With r2SCAN on r2SCAN+rVV10 geometries, we obtain for the reaction Sn-O + CH3OH → Sn-OCH3 + H-O of one molecule with one Sn-O bond in non-crystalline SnO2 (mean over 3 typical bonds) (remark: the same calculation in r2SCAN+rVV10 missed its lab check on reaction energies; a learned potential made the glass; the search is unsure in glasses with a metal; many such bonds gave no path; at some sites the attacked bond doesn't fully break; at some sites it includes a lasting rearrangement of the glass) an energy change on reaction, starting from the free gas and the gas-free glass (negative when favoured) of 3.41 eV.
With HSE06, we obtain for a Si vacancy with added 3 H near the interface of HfO2/SiO2 on Si(001) (3.0 Å into the Si from interface 1, the upper (001) face of Si against SiO2) (remark: one site in one model; this method missed its lab check) a trap energy ET − EV for the +1/0 transition, referenced to the Si valence band of 0.22 eV and a trap energy ET − EV for the 0/-1 transition, referenced to the Si valence band of 0.93 eV.
With transition-state theory on r2SCAN+rVV10, we obtain for the etch step (*Si)2(*SiH)Si(NH2) + H2O(g) + H2O(g) → (*Si)2Si(NH2)(OH) + *SiH2 + H2O(g) (H2O breaking the Si-Si dimer bond, with a second H2O as the proton's relay) on slab of Si(100)-(2×1) with one NH2 and one H bonded to every dimer, NH2 lining one side of the row and H the other (1.18 nm² cell) (remark: this method missed its lab check on barriers; the saddle may be that of another motion) a log base 10 of the per-second reaction rate constant of the adsorbed species at 25 °C of -16.2, a log base 10 of the per-second reaction rate constant of the adsorbed species at 250 °C of -4.4 and a log base 10 of the per-second reaction rate constant of the adsorbed species at 600 °C of 1.9.
Calculations on an intermediate of the gas-phase ligand exchange MoO2(acac)2 + BH3 → MoH(O)2(acac) + BH2OC(CH3)(CHC(CH3)(O)) (singlet, with both the old and the new bonds; acac: acetylacetonate) with PBE0-D3(BJ)//ωB97X-D3(BJ) (remark: not checked against measurements) yield a ΔH(298 K) relative to separated reactants of -54.7 kJ/mol.
Calculations on an ordered monolayer of the phosphonic acid C12H27O3P (R-PO(OH)2 → RPO3H* + H*, R = dodecyl, H* on a surface anion) on bare tetragonal SrTiO3(001), SrO-ended (3.3 molecules per nm², 1 per cell) with r2SCAN+rVV10 on rev-vdW-DF2 geometries (remark: not checked against measurements; protons moved, so the layer isn't quite the equation's product; includes a rearrangement of the surface) yield a monolayer formation energy per molecule from the uncoated substrate and the vapor (negative values favorable) of -4.25 eV.
With r2SCAN on HSE06 geometries, we obtain for Be_Si–P_C in 4H-SiC [P6_3mc] (4H polytype, charge 0, spin 1/2, on the hexagonal site of Si and the quasi-cubic site of C, about C1 symmetry, nucleus: C with 4 Si at 1.88 to 1.90 Å, 3.27 Å from the atom with the most spin) a site spin magnetisation (Voronoi-cell integration) of 0.035 electrons.
With r2SCAN, we obtain for an O atom (of a hydroxyl; neighbours In at 2.11 Å (which has 5 O), In at 2.25 Å (4 O), In at 2.46 Å (5 O); H at 1.027 Å; 1.03 Å from the defect) at interstitial H (charge -1; as a hydroxyl; nearest metals In at 2.5 Å, In at 2.7 Å, In at 2.8 Å, In at 2.9 Å and In at 2.9 Å) in amorphous In2O3 (a-In2O3) (remark: such values missed their lab check; a learned potential made the glass; it may ionize in a larger cell; metals trap two of the electrons, and in HSE06 such forms are almost never as stable as charge +1; includes a lasting rearrangement of the glass; the sign means little, as η is near 1) an electric quadrupole coupling constant C_Q of the O-17 nucleus of -3.09 MHz and a quadrupolar asymmetry parameter ηQ of 0.94.
With RPBE ΔSCF on r2SCAN+rVV10 geometries, we obtain for a C atom (in C4H12NSi; bonded to 3 H and Si, and to Ta of the surface) of reacted SiMe3(NMe2) (split into C4H12NSi (on Ta), CH2 (on Ta) and H (on Ta)) on bare θ-TaN(0001), ending in Ta (coverage 1.12 per nm²) (remark: its lab check passed, but had no case like this; the surface is metastable, as it has a lower form; other products may be lower) a C 1s BE (vs. EF, one-point calibration to experiment) of 283.91 eV.
Calculations on Rh(100): cyclo[C(CHCH)CH(O)CHCHCH]* → cyclo[C(CHC)CH(O)CHCHCH]* + H* with RPBE//rev-vdW-DF2 yield a reaction barrier measured from the adsorbed reactant of 0.69 eV.
With r2SCAN ΔSCF on r2SCAN+rVV10 geometries, we obtain for an O atom (bonded to H and C; donating an H bond to O) of intact adsorbed EtCOOH on pristine anatase TiO2(101) (coverage 0.86 per nm²) an O 1s BE (vs. E_vac of the adsorbate-free surface, one-point calibration to experiment) of 538.95 eV, a XPS chemical shift of O 1s from the substrate component of 3.37 eV, an initial-state part of BE(O 1s) − BE(substrate O 1s) of 1.38 eV and a final-state component of the O 1s CLS (referenced to the substrate line) of 1.99 eV.
With PBEsol, we obtain for ScN [Fm-3m] (in tension along [100], other stresses relaxed) (remark: past the first instability in r2SCAN) a σ_true at 20% tensile strain of 24.7 GPa, a σ_true at 22.5% tensile strain of 24.3 GPa and a σ_true at 25% tensile strain of 23.8 GPa.
With binary-encounter-Bethe (BEB) theory on Hartree-Fock orbitals with an ωB97M-V threshold, we obtain for gaseous CoCp(C2Me2)(CO) (name: (2-butyne)(carbonyl)(cyclopentadienyl)cobalt) (remark: not checked against measurements; its ionization threshold is unsure) a 50 eV total electron ionisation (EI) cross-section of 23.4 Å², a 70 eV total electron ionisation (EI) cross-section of 25.4 Å², a 100 eV total electron ionisation (EI) cross-section of 25.4 Å², a 200 eV total electron ionisation (EI) cross-section of 21.2 Å², a 500 eV total electron ionisation (EI) cross-section of 13.1 Å² and a 1000 eV total electron ionisation (EI) cross-section of 8.09 Å².